First-principles data

| Crystal | Space group | Theory | Result |
|---|---|---|---|
| PbTl3XeF5 | P4/nmm | r²SCAN+rVV10 | formation energy per atom -1.9 eV/atom |
| W2LaKO8 | P4/nnc | HSE06 hybrid DFT | magnetic moment per atom 0.0 μ_B/atom |